Computed values

clean Si(100)-p(2×2) surface with asymmetric dimers, Ge atom (in GeH3; bonded to 3 H, and to Si of the surface) of reacted GeH4 (split into GeH3 (on Si) and H (on Si)), adsorbate coverage of 0.85 per nm²; r²SCAN ΔSCF on r²SCAN+rVV10 geometries (remark: not checked against measurements; a 3p hole stands in for the 3d one; other products may be lower); Ge 3d5/2 BE shift from Ge with 4 bonded H neighbors in GeH4 vapor: -1.77 eV; initial-state part of BE(Ge 3d5/2) − BE(3d5/2 of Ge bonded to 4 H in GeH4 gas): 0.60 eV; core-hole screening part of the Ge 3d5/2 CLS relative to Ge coordinated to 4 H in an isolated GeH4 molecule: -2.37 eV
clean C54-TiSi2(001) slab, Ge atom (in GeH3; bonded to 3 H, and to Si and Ti of the surface) of reacted GeH4 (split into GeH3 (on Si and Ti) and H (on Si and Ti)), adsorbate coverage of 0.64 per nm²; r²SCAN ΔSCF on r²SCAN+rVV10 geometries (remark: not checked against measurements; the thin slab distorts; the surface is metastable, as it has a lower form; a 3p hole stands in for the 3d one; other products may be lower); Ge 3d5/2 binding energy shift relative to Ge bonded to 4 H in gas-phase GeH4, with the work function of the adsorbate-free surface added: -3.32 eV; Ge 3d5/2 binding-energy shift excluding final-state relaxation, with the pre-adsorption surface work function added (reference: Ge bonded to 4 H in gas-phase GeH4): 0.03 eV; screening contribution to the Ge 3d5/2 binding energy shift with respect to Ge bound to 4 H in gaseous GeH4, with the work function of the adsorbate-free surface added: -3.35 eV
bare CoSi2(111), ending in a Si-Co-Si trilayer, Ge atom (in GeH2; bonded to 2 H, and to Co and Si of the surface) of reacted GeH4 (split into GeH2 (on Co and Si) and 2 × H (on Si)), coverage 0.91 per nm²; PBEsol ΔSCF on r²SCAN+rVV10 geometries (remark: not checked against measurements; a 3p hole stands in for the 3d one; other products may be lower); Ge 3d5/2 binding energy shift relative to Ge bonded to 4 H in gas-phase GeH4, with the work function of the adsorbate-free surface added: -2.01 eV
bare Cu(111) slab, Ge atom (in F3Ge; bonded to 3 F, and to Cu of the surface) of reacted GeF4 (split into F3Ge (on Cu) and F (on Cu)), adsorbate coverage of 1.14 per nm²; r²SCAN ΔSCF on r²SCAN+rVV10 geometries (remark: not checked against measurements; a 3p hole stands in for the 3d one; other products may be lower); Ge 3d5/2 binding energy shift relative to Ge bonded to 4 F in gas-phase GeF4, with the work function of the adsorbate-free surface added: -5.76 eV; Ge 3d5/2 binding-energy shift excluding final-state relaxation, with the pre-adsorption surface work function added (reference: Ge bonded to 4 F in gas-phase GeF4): -2.19 eV; screening contribution to the Ge 3d5/2 binding energy shift with respect to Ge bound to 4 F in gaseous GeF4, with the work function of the adsorbate-free surface added: -3.57 eV
bare Rh(111) slab, Ge atom (bonded to 3 Rh of the surface) of reacted GeCl4 (split into Ge (on Rh) and 4 × Cl (on Rh)), adsorbate coverage of 1.01 per nm²; r²SCAN ΔSCF on r²SCAN+rVV10 geometries (remark: not checked against measurements; a 3p hole stands in for the 3d one; other products may be lower); Ge 3d5/2 binding energy shift relative to Ge bonded to 4 Cl in gas-phase GeCl4, with the work function of the adsorbate-free surface added: -5.83 eV; Ge 3d5/2 binding-energy shift excluding final-state relaxation, with the pre-adsorption surface work function added (reference: Ge bonded to 4 Cl in gas-phase GeCl4): -2.54 eV; screening contribution to the Ge 3d5/2 binding energy shift with respect to Ge bound to 4 Cl in gaseous GeCl4, with the work function of the adsorbate-free surface added: -3.29 eV
(2×2)-O/Ru(0001) (0.25 ML, hcp hollow), Ge atom (in GeH3; bonded to 3 H, and to 3 Ru of the surface) of reacted GeH4 (split into GeH3 (on Ru) and H (on Ru)), adsorbate coverage of 0.99 per nm²; r²SCAN ΔSCF on r²SCAN+rVV10 geometries (remark: not checked against measurements; a 3p hole stands in for the 3d one; other products may be lower); Ge 3d5/2 binding energy shift relative to Ge bonded to 4 H in gas-phase GeH4, with the work function of the adsorbate-free surface added: -2.44 eV; Ge 3d5/2 binding-energy shift excluding final-state relaxation, with the pre-adsorption surface work function added (reference: Ge bonded to 4 H in gas-phase GeH4): 0.99 eV; screening contribution to the Ge 3d5/2 binding energy shift with respect to Ge bound to 4 H in gaseous GeH4, with the work function of the adsorbate-free surface added: -3.43 eV
bare RuAl(110) surface, Ge atom (in ClGe; bonded to Cl, and to 2 Ru of the surface) of reacted GeCl4 (split into ClGe (on Ru) and 3 × Cl (on Al and Ru)), adsorbate coverage of 1.00 per nm²; r²SCAN ΔSCF on r²SCAN+rVV10 geometries (remark: not checked against measurements; a 3p hole stands in for the 3d one; other products may be lower); Ge 3d5/2 binding energy shift relative to Ge bonded to 4 Cl in gas-phase GeCl4, with the work function of the adsorbate-free surface added: -5.42 eV; Ge 3d5/2 binding-energy shift excluding final-state relaxation, with the pre-adsorption surface work function added (reference: Ge bonded to 4 Cl in gas-phase GeCl4): -2.21 eV; screening contribution to the Ge 3d5/2 binding energy shift with respect to Ge bound to 4 Cl in gaseous GeCl4, with the work function of the adsorbate-free surface added: -3.21 eV
α-cristobalite SiO2(101) with 4.9 single silanols per nm², Ge atom (in Cl3GeH2HfO3; bonded to 3 O, and to O of the surface) of the adsorbed product of the step Ge-O-H* + HfCl4 → Ge-O-HfCl3* + HCl (earlier: GeCl4 binds at O-H and loses Cl as HCl, then H2O replaces the grafted group's Cl with OH, releasing HCl (three times)), coverage 0.61 per nm²; r²SCAN ΔSCF on r²SCAN+rVV10 geometries (remark: not checked against measurements; a 3p hole stands in for the 3d one; the product may have lower forms); Ge 3d5/2 BE shift from Ge with 4 bonded Cl neighbors in GeCl4 vapor: -1.61 eV; initial-state part of BE(Ge 3d5/2) − BE(3d5/2 of Ge bonded to 4 Cl in GeCl4 gas): -1.29 eV; core-hole screening part of the Ge 3d5/2 CLS relative to Ge coordinated to 4 Cl in an isolated GeCl4 molecule: -0.32 eV